triclinic AlN$_{7}$O$_{2}$Si$_{5}$Sr(001) (space group P1) | DFT (r2SCAN) (remark: may be polar) | E$_{surf}$ 2.4 J m⁻²